Simulation summary

r2SCAN predicts that T′-La2PdO4 has a formation energy of -2.83 eV per atom.
r²SCAN+rVV10 gives CuBe2BS4 (No. 62) a density of 3.15 g/cm³, an energy above competing phases of 74 meV/atom and a cohesive energy of 4.58 eV/atom.
r²SCAN+U gives Nb6V4O11 (P-3m1) a magnetic moment of 0.00 μB per atom.
linear response in r²SCAN gives Ru2B3 (No. 194) (spin-orbit: if heavy) an electron-phonon coupling λ of 0.13.
HSE06, of the electrons alone, at long wavelengths gives RbLi3Lu2O5 (Cmcm) a birefringence of 0.088 and a refractive index of 1.795.
r²SCAN+rVV10 predicts that Y5SiTe5 (No. 12) has a shear modulus of 35 GPa and a Young's modulus of 87 GPa.
r2SCAN predicts that Ti3MnCo4Sn3Sb (No. 215) has a shear modulus of 55 GPa and a Young's modulus of 144 GPa.
r2SCAN predicts that Zr4Tc (No. 87) has a shear modulus of 48 GPa and a Young's modulus of 126 GPa.
r2SCAN predicts that Ca3Mg6SnGeSi3 (No. 173) has a formation energy of -0.42 eV per atom.
r²SCAN+rVV10 predicts that a (10-11)-oriented Rh3InBi2 surface (No. 193) has a work function of 4.40 eV.
r²SCAN+rVV10 predicts that the (210) surface of K2NaAlH6 (Fm-3m) has a surface energy of 0.57 J/m².
r2SCAN gives a (210)-oriented B2 MnNi surface a surface energy of 2.21 J/m².
a calculation of effective masses (r²SCAN on HSE06's structure, without spin-orbit coupling) gives TlTaO3F2 (No. 9) a density-of-states mass of the electrons of 0.73 mₑ, a density-of-states mass of the holes of 5.05 mₑ, a mean hole mass of 3.07 mₑ, an electrons' least distance to the next band, among the states near their edge of 2.14 eV, an electron mass in the lightest direction of 0.48 mₑ and an electron mass in the heaviest direction of 1.11 mₑ.
derived from displacements and Berry phases for the dielectric response (r²SCAN+U) predicts that NaBiFeTaO6 (R3) has a mean frequency of the polar vibrations of 160 cm⁻¹.
r²SCAN+U gives Y2AlMoO6 (P21/c) a shear modulus of 93 GPa and a Young's modulus of 241 GPa.
r²SCAN+rVV10 predicts that Ti3Ru3AsP2 (Cm) has a shear modulus of 95 GPa and a Young's modulus of 250 GPa.